| crystal | case | method | remark | E_seg relative to a substitutional site in bulk Ir (negative if bound) [eV] |
|---|---|---|---|---|
| Ta at the fcc Ir Σ9 (221)[1-10] symmetric tilt GB | solute on the Ir site 2.4 Å away from the interface plane, boundary area of 0.89 nm² per solute atom | r²SCAN | this method missed its lab check | 0.24 |
| Zn at the coincidence interface of Ir(111) with Ta-terminated WC-type TaN(0001) | substituting on the most compressed Ir site, one solute atom per 1.02 nm², matched at 16:13 surface cells, rotated by 13.9°, TaN strained by 2.7% and 2.7% | r²SCAN | not checked against measurements; an idealized interface, with no sites tried inside the TaN | -0.14 |